{"compound": "Ag₄In(101̄1) slab", "space_group": "#166", "system": "t_film = 10.3 Å", "method": "HSEsol", "remark": "doubtful", "DOS within ~0.2 eV of EF [states/eV per atom]": 0.238}
{"compound": "MnPdPtO₆", "space_group": "#149", "method": "SCAN", "max. atomic spin moment ms [Bohr magnetons]": 2.764}
{"compound": "Fe₂Si₈As₃P₅", "space_group": "#1", "method": "MGGAC", "electron effective mass [m_e]": 0.67}
{"compound": "RbZnI₃", "space_group": "#12", "method": "HSE06", "calculated widest band gap in the vicinity of the Fermi level [eV]": 4.136, "calculated E_gap (HOMO-LUMO) [eV]": 4.136}
{"compound": "Ti₂TaNbC₄", "space_group": "#25", "method": "r²SCAN+SOC", "DOS within ~0.4 eV of EF [states/eV per atom]": 0.295}
{"compound": "NbMo3", "space_group": "P4/mmm", "system": "neutral Nb vacancy, 32-atom cell, Nb-rich", "method": "MS-B86bl", "remark": "doubtful: it includes the strain energy of another functional's geometry", "E_form [eV]": 4.61}
{"compound": "Ba₅Ca(010) slab", "space_group": "#38", "system": "t_film = 6.4 Å", "method": "r2SCAN", "electron work function [eV]": 2.38}
{"compound": "Sc2Mn3Fe", "space_group": "P63/mmc", "method": "PBEsol", "DOS within ~0.4 eV of EF [states/eV per atom]": 1.119, "spin polarization around the Fermi energy [%]": 3.39, "max. atomic spin moment ms [Bohr magnetons]": 0.970}
{"compound": "Zr2Si", "space_group": "I4/mcm", "system": "Re substituting for Si, 12.5% Re", "method": "r²SCAN+SOC", "DOS within ~0.4 eV of EF [states/eV per atom]": 0.714}
{"compound": "Ta₂WN₃(112̄0) slab", "space_group": "#187", "system": "t_film = 5.8 Å", "method": "PBEsol", "DOS within ~0.2 eV of EF [states/eV per atom]": 0.543}
{"compound": "AgAlTe2", "space_group": "I-42d", "system": "Ga substituting for Al, 1 in 8", "method": "r²SCAN+D3(BJ)+SOC", "remark": "doubtful: it includes the strain energy of another functional's geometry", "ΔE_sub [eV]": 0.37}
{"compound": "PtAg₂Cu₅", "space_group": "#8", "method": "PBEsol", "calculated energy gap [eV]": 0.00}
{"compound": "SnGeSSe₃", "space_group": "#11", "system": "atomically thin sheet, thickness 1 layer", "method": "r²SCAN+D3(BJ)-ATM", "formation energy [eV atom⁻¹]": -0.27}
{"compound": "ZrTi4Ir", "space_group": "C2/m", "system": "(010) surface, 4.5 Å film", "method": "PBEsol", "E_surf [J/m²]": 1.94}
{"compound": "La₃CuSiS₇", "space_group": "#173", "system": "substitutional chlorine on the sulfur site (site 3 of 3), 1 out of 28", "method": "r2SCAN", "calculated widest band gap in the vicinity of the Fermi level [eV]": 2.017, "calculated E_gap (HOMO-LUMO) [eV]": 0.000}
{"compound": "InAlBP₃", "space_group": "#31", "system": "substitutional silicon on the indium site, 1 out of 4", "method": "r2SCAN", "a-axis lattice constant [Å]": 3.692, "b [Å]": 11.52, "c-axis lattice parameter [Å]": 5.099, "average of the 4 shortest interatomic distances from the doping site [Å]": 2.292, "relative change in volume per atom [%]": -3.461}